Calculated properties

r2SCAN predicts that NaNpO4H2 (P212121) has a neptunium site moment of 1.62 μ_B.
r2SCAN+U predicts that CrCaF6 (Fm-3m) has a chromium site moment of 1.63 μ_B.
r2SCAN gives Sc2Y2Ge2O (I4/mmm) an yttrium site moment of 0.18 μ_B, a scandium site moment of 0.14 μ_B and a germanium site moment of -0.05 μ_B.
r2SCAN+U+rVV10 gives Cr2TlBr6 (P-31m) a chromium site moment of 3.29 μ_B and a bromine site moment of -0.05 μ_B.
r2SCAN+U gives FeMgAc2O6 (C2/m) an iron site moment of 3.33 μ_B.
r2SCAN+U gives Cr2SiO6 (Pnnm) a chromium site moment of 1.91 μ_B.
r2SCAN+U predicts that MnAgF4 (I41md) has a silver site moment of -0.04 μ_B and a manganese site moment of 3.33 μ_B.
r2SCAN predicts that ScPdCa2O6 (P21/c) has a palladium site moment of 0.28 μ_B.